Formula & Symmetry & Case & Method & Remark & Result \\
\hline
tetragonal BaHgAsH & P4/nmm & - & mBEEF & doubtful: it relaxed to a cell whose proportions differ from the given one's by over 8% & cell volume per atom 23.6 Å³ per atom \\
SrPb2Te3 & P-3m1 & - & AM05 & - & directional harmonic mean hole mass ⟨1/mh*⟩⁻¹ 0.222 m0 \\
Cs2Y2CaMgSe6 & Amm2 & - & PET-MAD-S 1.6 (machine-learned potential) & - & wavenumber of the lowest-lying optical phonon at the Brillouin zone centre (negative if imaginary) 28.12 cm^-1 \\
rhombohedral Ga4BP4Sb & R3m & at 12 GPa & HSE06 & - & cell volume per atom 18.0 Å³ per atom \\
monoclinic Li2GeSe3 & Cc & - & HSE06 & - & calculated bandgap 2.68 eV \\
monoclinic CsRb5Au2Br4 & C2/m & -1% biaxial strain in the (001) plane & r²SCAN+D4 & without LO-TO splitting & maximum zone-center phonon frequency (no LO-TO splitting) 94 cm^-1 \\
monoclinic Ge2BiSbSe5 & Cm & - & HSE06 & - & calculated bandgap 0.38 eV \\
monoclinic YIn2ScN4 & Pm & - & MGGAC & - & effective mass of electrons 0.19 m0 \\
orthorhombic HgMgSe2 & Pmc21 & - & HSE06 & - & calculated smallest direct gap 1.598 eV \\
V2CuGa & Pmmm & - & PBEsol & - & cell volume per atom 12.8 Å³ per atom \\
Mg3Zn3S2Se2Te2 & P1 & - & rMS-RPBEl & doubtful & directional harmonic mean hole mass ⟨1/mh*⟩⁻¹ 0.666 m0 \\
zincblende beryllium monosulfide & - & +3% biaxial strain in the (001) plane, other dimensions held & PBEsol & without LO-TO splitting & maximum zone-center phonon frequency (no LO-TO splitting) 532 cm^-1 \\
KNa4CuO2Se & P4/mmm & - & LDA & - & cell volume per atom 19.5 Å³ per atom \\
trigonal ZrTiSe3Te & P3m1 & - & rVV10 & - & second-order elastic constant C33 44.18 GPa; second-order elastic constant C44 11.65 GPa; Poisson's ratio (Voigt–Reuss–Hill average) 0.245 \\
orthorhombic Ba2Au & Amm2 & - & HISS & - & near-Fermi-level density of states (DOS, window half-width ≈ 0.2 eV) 0.716 states/eV per atom; average electron speed at the Fermi level 4.240 10⁵ m/s \\
orthorhombic InAlBi2 & Pmmn & - & LDA & - & cell volume per atom 26.7 Å³ per atom \\